Simulation summary

1. molybdenite (MoS2) (space group P6_3/mmc), nitrogen replacing sulfur adjacent to nitrogen replacing sulfur, 2H polytype, at the measured lattice, charge 0, atom: Mo with 2 N at 2.03 Å and 4 S at 2.38 Å, 2.0 Å from the defect: r2SCAN ΔSCF (remark: such values missed their lab check, which had only other elements) Mo 3d core-electron binding energy shift (ΔCEBE) relative to the pristine lattice 0.15 eV, Mo 3d BE shift due to initial-state effects, relative to the perfect lattice 0.17 eV, core-hole screening component of the molybdenum 3d XPS chemical shift vs. the defect-free crystal -0.02 eV
2. h-BN on monolayer MoS2, Mo atom (bonded to 6 S at 2.39 Å; 3.1 Å into the monolayer MoS2 from the interface) in a stack: HSE06 ΔSCF on HSE06+D3(BJ) geometries (remark: atoms' shifts narrowly missed their lab check; one small model of the interface) core-level Mo 3d binding-energy shift (relative to the mean line inside the monolayer MoS2) 0.00 eV